DFT results

According to ωB97M-V//ωB97X-D3(BJ), the gas-phase dissociative electron attachment e⁻ + MnCp(CO)2(PF3) → MnCp(CO)2 + PF3⁻ (remark: not checked against measurements; the double hybrid and the other functionals disagree; a ground state's spin is unsure) has a thermochemical reaction threshold ΔE(0 K) of 2.19 eV.

At the HSE06 hybrid DFT level, a vacant W site paired with a C-for-S substitution (VW–CS) in tungstenite (WS2) (P63/mmc, no. 194) (2H polytype, at the measured lattice, charge 0, C1 symmetry, local vibrational mode: the 3rd highest of 6) shows a mode frequency (harmonic) of 511 cm^-1.

According to PBE0-D3(BJ)/SMD//B3LYP-D4 with 12 explicit outer waters, [Co(H2PO4)2(H2O)4](aq) + H2PO4⁻(aq) ⇌ [Co(H2PO4)3(H2O)3]⁻(aq) + H2O (ligand, in any protonation state: phosphate) (remark: the same calculation in ωB97M-V/SMD missed its lab check; the method's mean absolute error on like measurements is 3.3 log units) has a log stability constant (log₁₀ K) at 25 °C of -1.3.

According to harmonic transition-state theory on r2SCAN+rVV10//rev-vdW-DF2, the reaction ZrI* + H* → Zr* + HI* on Al-terminated D023-ZrAl3(110) (remark: the same calculation in rev-vdW-DF2 missed its lab check on barriers; no saddle was found on the path) has a log10 of the forward rate constant in s⁻¹ at 200 °C, per site at unit coverages of -14.8, a log10 of the forward rate constant in s⁻¹ at 300 °C, per site at unit coverages of -9.6, a log10 of the forward rate constant in s⁻¹ at 400 °C, per site at unit coverages of -6.0 and a 300 °C reverse rate constant per site at unit coverages, log10(k/s⁻¹) of 12.9.

At the rev-vdW-DF2//r2SCAN+rVV10 level, the reaction PHC(CH3)3* → PH2* + CH2C(CH3)2(g) (β-hydride elimination; the group's β H atom goes to the P atom that bore the alkyl) at the two atoms of one dimer (Si-PHC(CH3)3 and Si-H) on Si(001)-(2×1) with all other surface sites capped by H (surface cell area 2.36 nm²) (remark: not checked against measurements; a lower path may exist; a structure isn't fully relaxed) shows a reaction barrier of 2.30 eV and a reverse activation energy from the adsorbed products of 1.50 eV.

According to GGA-PBEsol, the band of the rock of NH2 bonded to Al (mixed with the Al-N stretch of NH2 bonded to Al; 2 modes per cell) at the reacting site after the step N-H* + MoO2Cl2 → N-MoO2Cl* + HCl on (10-10) surface of AlN with one NH2 group bonded to each outermost aluminum and one hydrogen atom to each outermost nitrogen (0.9 nm² supercell) (remark: not checked against measurements; the product may have lower forms) has an out-of-plane IR intensity per cell of 1.1 km/mol.

At the rev-vdW-DF2//r2SCAN+rVV10 level, the reaction O-H* + SiH3(NiPr2) → O-SiH3* + HNiPr2 (first ligand exchange) on hydroxylated β-Ga2O3(010), with 5.8 terminal OH and 5.8 bridging OH per nm² (1.37 nm² cell) (remark: not checked against measurements) shows a ΔE_ads of the pre-reaction complex (negative when bound) of -0.74 eV and an E(separated products) − E(separated reactants) at the best site found of -0.72 eV.

According to HSE06 hybrid DFT, Nb_Hf point defect close to the interface of amorphous HfO2 on amorphous SiO2 (interface 2, depth 0.2 Å into a-HfO2, 7 oxygen neighbors) (remark: one site in one model; the glass itself may hold the carrier; includes a wider rearrangement of the stack; not converged with the cell's size; this method missed its lab check) has a vertical charge transition level above the VBM of amorphous HfO2 (charge -3 → -4) of 6.11 eV, a relaxation energy after the vertical transition from charge -3 to -4 of 0.64 eV, a vertical charge transition level above the VBM of amorphous HfO2 (charge -4 → -3) of 4.41 eV, a relaxation energy after the vertical transition from charge -4 to -3 of 1.07 eV and a 1D configuration coordinate offset ΔQ, charge states -3/-4 of 2.9 amu^½ Å.

According to r2SCAN ΔSCF on r2SCAN+rVV10 geometries, a surface O atom (bonded to 2 Hf, and to Al of the adsorbate; 0.1 Å above the adsorbate-free surface's top heavy atom; O-Hf 2.03 to 2.19 Å, O-adsorbate Al 1.83 Å) beside reacted AlEt3 (split into C4H10Al (on Hf and O) and C2H5 (on Hf)) on bare monoclinic-phase HfO2 (001) substrate (at a coverage of 0.95/nm²) (remark: its lab check passed, but had no case like this; the surface is metastable, as it has a lower form; other products may be lower) has an O 1s core-level binding energy (CLBE, from the surface's pre-adsorption vacuum level, aligned to one measured peak) of 535.96 eV, a XPS chemical shift of O 1s from the substrate component of -0.09 eV, an initial-state contribution to the O 1s core-level shift relative to the substrate peak of -0.32 eV and a screening component of the substrate-referenced oxygen 1s binding-energy shift of 0.23 eV.

At the HSE06 hybrid DFT level, fluorine occupying one sulfur site in a single layer of 2H-MoS2 in vacuum with both in-plane lattice constants expanded by 4% (remark: such values missed their lab check) shows a (+1/0) charge transition level above the VBM of 0.47 eV, a (+1/0) charge transition level below the CBM of 0.82 eV and a (+1/0) charge transition level relative to the vacuum level of -5.68 eV.

At the r2SCAN meta-GGA level, interstitial O near the interface of amorphous SiO2 on amorphous InGaZnO4 (5.7 Å into the amorphous InGaZnO4 from interface 1, bonded to 1 In + 1 O + 1 Zn at charge +2, bonded to 2 Ga + 1 In + 1 Zn at charge -2, Fermi level at the VBM of amorphous InGaZnO4, against O2 molecules) (remark: one site in one model; its depth differs with its charge; not checked against measurements) shows a defect formation energy in charge state +1 of 0.85 eV.

According to HSE06 hybrid DFT, Ru at an interstitial site (Ru_i) in 4H-SiC (P63mc, no. 186) (net magnetization 0 μB (q = 0), 1 μB (q = -1)) (remark: one charge is never the lowest (negative U); such values missed their lab check) has a lattice relaxation energy in charge state 0, starting from the relaxed structure of charge state -1 of 0.56 eV, an electron–phonon coupling strength (Huang–Rhys factor) in charge state 0, from the geometry of charge state -1 of 18, an effective phonon energy at charge 0, 0/-1 configuration coordinate of 28 meV, a lattice relaxation energy in charge state -1, starting from the relaxed structure of charge state 0 of 0.78 eV, an electron–phonon coupling strength (Huang–Rhys factor) in charge state -1, from the geometry of charge state 0 of 20 and an effective phonon energy at charge -1, 0/-1 configuration coordinate of 35 meV.